At the HLE17 level, monoclinic AgInTe<sub>2</sub> (silver indium ditelluride) [P2<sub>1</sub>] shows a hole eff. mass (directional harmonic avg.) of 0.292 m_e and a median photon energy hν for optical transitions of 3.428 eV. According to LDA, triclinic C<sub>5</sub>H<sub>16</sub>N<sub>2</sub>O<sub>10</sub>P<sub>2</sub> [P-1] (remark: doubtful) has a hole eff. mass (directional harmonic avg.) of 7.735 m_e. At the PBEsol level, Al2SSeTe [P1] (P1 site ordering, fraction of unlike pairs = 62%) (remark: doubtful: it relaxed to a cell whose proportions differ from the given one's by over 8%) shows a hole eff. mass (directional harmonic avg.) of 0.901 m_e, a VRH shear modulus G of 18.14 GPa, a Hill-averaged Young's modulus of 45.13 GPa, a maximum phonon frequency at Γ (simulation cell) of 420.7 cm-1, a median photon energy hν for optical transitions of 5.040 eV and a relative energy E<sub>rel</sub> (reference: Cm ordering) of -11.02 meV/atom. According to r2SCAN+D4+SOC, orthorhombic SiCl<sub>2</sub>F<sub>3</sub>I [Cmce] (at 1 GPa) has a hole eff. mass (directional harmonic avg.) of 1.253 m_e. According to rev-vdW-DF2, beta-oxygen (remark: doubtful) has a hole eff. mass (directional harmonic avg.) of 4.303 m_e. According to WC, BaPtO3 [P63/mmc] (remark: doubtful) has a hole eff. mass (directional harmonic avg.) of 1.913 m_e. At the mBJ level, rhombohedral C<sub>5</sub>N<sub>4</sub> [R3c] shows a hole eff. mass (directional harmonic avg.) of 3.211 m_e. At the rVV10 level, C4H6 [C2/m] (-2.25% biaxial strain in the (001) plane) (remark: doubtful) shows a hole eff. mass (directional harmonic avg.) of 1.215 m_e. According to PBEsol, gahnite (zinc aluminate) (remark: doubtful) has a hole eff. mass (directional harmonic avg.) of 0.882 m_e. According to MS2, cubic Mg<sub>2</sub>RuH<sub>6</sub> (magnesium ruthenium hydride) [Fm-3m] (at 3 GPa) (remark: doubtful) has a hole eff. mass (directional harmonic avg.) of 7.282 m_e. According to r2SCAN, MgZn4Se4Te [Imm2] (-3.6% biaxial strain in the (001) plane) (remark: doubtful) has a hole eff. mass (directional harmonic avg.) of 0.493 m_e. At the PBEsol level, orthorhombic ScGeNO<sub>2</sub> [I2<sub>1</sub>2<sub>1</sub>2<sub>1</sub>] shows a hole eff. mass (directional harmonic avg.) of 1.336 m_e. At the WC level, rhombohedral Li<sub>3</sub>AgCl<sub>4</sub> (lithium silver chloride) [R3m] shows a hole eff. mass (directional harmonic avg.) of 2.180 m_e, a VRH shear modulus G of 4.25 GPa, a Hill-averaged Young's modulus of 12.13 GPa, an elastic constant C<sub>11</sub> of 31.49 GPa and an elastic constant C<sub>12</sub> of 23.00 GPa. According to r2SCAN, rhombohedral Cd<sub>3</sub>HgZn<sub>4</sub>S<sub>8</sub> (cadmium mercury zinc sulfide) [R3m] has a hole eff. mass (directional harmonic avg.) of 0.530 m_e. According to EV93, tetragonal SnMg<sub>2</sub>SiN<sub>4</sub> [I-42m] (at 1.5 GPa) has a hole eff. mass (directional harmonic avg.) of 1.453 m_e. According to rVV10, orthorhombic CHN [Imm2] (remark: doubtful: it relaxed to a cell whose proportions differ from the given one's by over 8%) has a hole eff. mass (directional harmonic avg.) of 2.790 m_e.